DFT results

[r2SCAN] Ca1 Ge2 Pt1 Si1 [I4mm, No. 107]: lattice parameter a = 4.378 Å, lattice parameter c = 9.913 Å
[revPBE0] La3 Nb1 O7 [C222₁, No. 20], point defect Sr_La (6-fold site), 16.7% Sr-doped: calculated HOMO-LUMO gap = 0.000 eV, total spin magnetic moment of the cell = 1 μ_B, max. atomic spin moment m_s = 0.301 μ_B
[PBEsol] TiCoSn [P63/mmc], neutral Co vacancy, 36-atom cell: DOS within ~0.4 eV of E_F = 0.885 states/eV per atom
[HISS] VPt2SSe5, neutral Pt vacancy (next to 6 Se) in a sheet, 27-atom cell: calculated largest gap near E_F = 1.024 eV, calculated HOMO-LUMO gap = 1.024 eV, total spin magnetic moment of the cell = 3 μ_B, max. atomic spin moment m_s = 1.668 μ_B